{"compound": "Sc3Pt2", "space_group": "P-3m1", "method": "HSE", "computed band gap [eV]": 0.00}
{"compound": "Pt2Ge", "space_group": "I4/mmm, no. 139", "method": "PET-MAD-S 1.6 (machine-learned potential)", "lowest optical-branch frequency at the BZ center (negative for an imaginary mode) [cm⁻¹]": 105.5}
{"compound": "AgInSn", "space_group": "Amm2, no. 38", "method": "PET-OMat-S (machine-learned potential)", "remark": "doubtful: it relaxed to a cell whose proportions differ from the given one's by over 8%", "E_f [eV per atom]": 0.00}
{"compound": "Rb2ThPbS4", "space_group": "P2/m, no. 10", "method": "MS0", "electron effective mass [m_0]": 0.96}
{"compound": "BaIn2PbCl6", "space_group": "R3, no. 146", "method": "DD-RSH-CAM", "computed band gap [eV]": 4.77}
{"compound": "HfRu2In", "space_group": "P4/mmm", "method": "r²SCAN", "room-temperature resistivity [μΩ-cm]": 11.1}
{"compound": "YScZnAg", "space_group": "P4mm, no. 99", "method": "r²SCAN", "remark": "doubtful", "phonon-limited in-plane resistivity ρ_ab at 300 K [μΩ-cm]": 33.06, "λ_ep": 0.391, "average distance an electron travels between collisions at 300 K [nm]": 3.992}
{"compound": "ZnHgAl", "space_group": "P4/nmm, no. 129", "method": "HSEsol+SOC", "computed band gap [eV]": 0.00}
{"compound": "SrAg6F8", "space_group": "R-3, no. 148", "method": "r2SCAN-L", "computed band gap [eV]": 0.93}
{"compound": "Fr2RbBiH2F4", "space_group": "I4/mmm, no. 139", "method": "HSE12", "volume per atom [Å3/atom]": 24.3}
{"compound": "Cu2SnGeP4", "space_group": "I-4, no. 82", "method": "MACE-MPA-0 (machine-learned potential)", "volume per atom [Å3/atom]": 20.5}
{"compound": "GaAl2B2N5", "space_group": "Imm2, no. 44", "method": "HSE", "computed minimum direct band gap [eV]": 4.147}